{"formula": "LaNiN", "sg": "P42/mmc", "case": "P substituting for N, 1 in 8", "xc": "r2SCAN", "ΔE_sub [eV]": 1.1}